* cubic intermetallic LiCo2Ga (space group Fm-3m), ISPIN = 1: DFT-r2SCAN atomic volume 10.9 Å³/atom
* VOF (space group Cmmm): r2SCAN+U atomic volume 10.6 Å³/atom
* orthorhombic Y2VO5 (yttrium vanadium oxide) (space group P2_12_12_1): r2SCAN+U atomic volume 12.7 Å³/atom
* tetragonal intermetallic Ti6CuGa (space group P4/mmm): DFT-r2SCAN atomic volume 16.1 Å³/atom